According to rev-vdW-DF2, the reaction CuI* + Al* → AlI* + Cu* on Al/Cu-terminated η2-CuAl(001) (axes b < c < a) has a Cu-I distance in the transition state (breaking bond) of 3.56 Å, a I-Al distance in the transition state (forming bond) of 3.33 Å, a magnitude of the transition state's imaginary frequency (rigid slab) of 34 cm-1, a net Bader charge on the adsorbate in the transition state of -0.97 e and a zero-point correction to the forward barrier of -0.01 eV.